[GLLB-SC] cubic BaCl₂, uniaxially strained by +0.5% along [001]: calculated band gap = 9.68 eV
[SevenNet-0 (machine-learned potential)] tetragonal Ge₂HfZrO₆ in P4/mmm, #123: elastic modulus C44 = 23.40 GPa
[rev-vdW-DF2] triclinic Re₂O₄Cl₅ in P1, #1, (001) in-plane biaxial strain of +1.5% (remark: doubtful): effective mass of electrons = 4.28 m_e
[DFT-PBE] InAlPSb in Pmm2, +3% shear strain between [010] and [100]: lowest optical phonon frequency at Γ (imaginary shown as negative) = 65.25 cm⁻¹
[WC] trigonal ScYAlN₃ in P3m1, #156, using the ScInAlN₃ cell parameters (remark: doubtful: the gap is so narrow that the bands may be crossed or inverted): calculated band gap = 0.12 eV
[DFT-PBE] TaNbAl6 in P4/mmm (remark: doubtful: it includes the strain energy of another functional's geometry): formation enthalpy = -0.37 eV atom⁻¹
[DFT-PBE] monoclinic SnWO₅ in Pm, #6, uniaxially strained by -3.6% along [001]: d_max from W to its first coordination shell = 2.048 Å, avg. transverse strain εT = 0.545 %
[DFT-PBEsol] rhombohedral PdNi in R3̄m, #166, under biaxial strain of +1.5% in the (0001) plane, other dimensions fixed: density of electronic states g(E) within roughly 0.2 eV on either side of the Fermi level = 1.628 states/eV per atom, average vF = 2.846 10⁵ m/s, spin polarisation near the Fermi level = -77.06 %, largest atomic spin magnetic moment = 0.795 Bohr magnetons, mean in-plane stress σ∥ (positive = tensile) = 6.566 GPa
[GW (G₀W₀@PBE)] tetragonal Sn₂ZrTiO₆ in P4mm, #99 (remark: doubtful: the step to a band edge, which was taken from another method's bands, may not hold here): calculated band gap = 2.90 eV
[DFT-PBEsol] face-centered cubic Pd: bulk modulus B = 204 GPa [lab value: bulk modulus 180.8 GPa (298 K, isothermal)]
[DFT-PBE] cubic Ge₅C₃ in P4̄3m, #215: volume per atom = 14.8 Å^3/atom
[DFT-PBE] trigonal SnO₂ in P3₁21, #152: effective mass of electrons = 0.37 m_e [lab value: SnO2 (P42/mnm): electron mass 0.3 m_e (density-of-states)]